We ran r²SCANh on AlIn7Si8O28 (C2) and found that its E_form is -2.60 eV/atom. When the (111) surface of Pd5B2 (C2/c) is calculated with RPBE, the surface energy per unit area is 1.26 J/m^2. When a Th dopant on a Ta site (ThTa) in M'-yttrium orthotantalate (P2/c) is calculated with the study of a defect (r²SCAN, along one configuration coordinate), the FWHM of the defect emission band at 300 K is 0.52 eV and the HR factor of the defect is 9.9. We ran RPBE on the (101) face of MnP-type palladium monogermanide (Pnma) and found that its work function φ is 4.54 eV. When the (211) face of Mn2Y2O7 (Fd-3m) is calculated with r²SCAN+rVV10, the surface energy per unit area is 2.12 J/m^2. When Pd13B2 (P-1) is calculated with r2SCAN meta-GGA, the E_form is -0.17 eV/atom. When the (210) face of PtTi6Sb (Pm-3) is calculated with DFT (PBEsol), the work function φ is 3.92 eV. We ran r2SCAN meta-GGA on Mo7W24Si (Fm-3m) and found that its V/N is 15.7 Å^3/atom. We ran r2SCAN meta-GGA on AlB2-type Ni2Th and found that its E_form is -0.36 eV/atom. When the (312) face of ordered Cd0.2Zn0.8S (I-4) is calculated with HSE06, as a correction to r²SCAN+rVV10, the ionisation energy (IE) of the most stable crystal face calculated with HSE06 is 6.74 eV and the electron affinity χ calculated with HSE06 is 3.61 eV. We ran HSE06 hybrid DFT on HgBaO2 (R-3m) and found that its computed minimum direct band gap is 3.99 eV and its computed SOC-corrected band gap is 3.91 eV. We ran RPBE on the (010) surface of Fe5Co (Cmmm) (remark: on the Fe side of (010), next to Fe) and found that its activation barrier Ea for dissociating gaseous N2 on the surface, calculated with the RPBE functional is 0.89 eV, its dissociation barrier of adsorbed N2 (RPBE) is 1.26 eV, its ETS for N2 dissociation in RPBE is 0.89 eV and its E_ads(dissociated N2, adjacent fragments, RPBE) is -0.26 eV. We ran r²SCAN+U on FeVO4 (C2/m) and found that its magnetic moment is 0.00 Bohr magnetons per atom. We ran HSE06 hybrid DFT on a neutral Se monovacancy (VSe) in pyrite-type zinc diselenide (Pa-3) and found that its net magnetic moment of the vacancy supercell relative to the pristine supercell is 0.00 Bohr magnetons. When the (100) face of In4BiTe3 (I4/mmm) is calculated with RPBE, the work function φ is 4.34 eV. When Sc3AsS2 (Immm) is calculated with r2SCAN meta-GGA, the V/N is 18.6 Å^3/atom. When the (01-12) face of chromium trifluoride (R-3c) is calculated with r²SCAN+U, the surface energy per unit area is 0.99 J/m^2. When WC-type vanadium mononitride is calculated with DFT (PBEsol), the ρ is 6.47 g/cm³, the energy relative to the most stable decomposition products is -197 meV/atom and the density of states at the Fermi level is 0.14 per eV per atom. In experiments on VN (NaCl type, Fm-3m), the density is 6.102 g/cm³ (X-ray density). When MnFeCo2 (P4/mmm) is calculated with OFR2, the max. atomic moment is 2.94 Bohr magnetons, the μ0M is 2.32 T, the abs((N_↑ − N_↓)/(N_↑ + N_↓)) at EF is 70 % and the energy of the lowest non-ferromagnetic order relative to the ferromagnetic state is 159 meV per magnetic atom. When the (100) face of double perovskite barium manganese tungstate (on: anion) is calculated with r²SCAN+U, the H adsorption energy at an anion site is 0.18 eV. We ran HSE06 hybrid DFT on AlInAg2SeS3 (P1) and found that its computed minimum direct band gap is 2.09 eV. When defect chalcopyrite zinc selenogallate is calculated with G0W0 with spin-orbit coupling, the computed bandgap is 2.82 eV. Experimentally, ZnGa2Se4 (I-4) has a band gap of 2.2 eV (defect chalcopyrite, 298 K, approximate). When VSb3C8N8H20F24 (P1) is calculated with r²SCAN+rVV10, the B0 is 19 GPa. When a substitutional Co atom (CoSi) in elemental silicon is calculated with the study of a defect (r²SCAN, against HSE06's band edges), the formation energy of the defect with the Fermi level at mid-gap, under growth conditions that favour it is 3.06 eV. We ran r2SCAN meta-GGA on LiPd7As2 (I4/mmm) and found that its V/N is 15.8 Å^3/atom. We ran HSE06 hybrid DFT on ordered SnTe0.75S0.25 (Pmn21) and found that its magnetic moment is 0.00 Bohr magnetons per atom. We ran RPBE on the (21-31) face of Sn3Rh9Ho3Si2 (P-62m) and found that its Ead of H using RPBE is -0.64 eV, its ΔE_ads(CO) at the RPBE level is -1.831 eV and its energy of adsorption of H minus that of CO using the Hammer–Hansen–Nørskov revised PBE (RPBE) functional is 1.19 eV. We ran r2SCAN meta-GGA on ScZr30Sn18Si5 (R-3m) (no spin) and found that its V/N is 21.5 Å^3/atom. When the (02-21) face of Sn2Ti6N (P-3m1) is calculated with r2SCAN meta-GGA, the work function φ is 3.99 eV. When the (110) face of Al2PdNi (P4/mmm) (spin polarization neglected) is calculated with r2SCAN meta-GGA, the surface energy per unit area is 1.55 J/m^2. When the (201) face of Ir2CoTe6 (C2/m) is calculated with r2SCAN meta-GGA, the surface energy per unit area is 0.51 J/m^2. We ran r2SCAN meta-GGA on Mn2CaGe2 (I4/mmm) and found that its ρ is 5.18 g/cm³, its energy relative to the most stable decomposition products is -77 meV/atom, its cohesive energy of the solid is 3.78 eV/atom and its density of states at the Fermi level is 0.24 per eV per atom.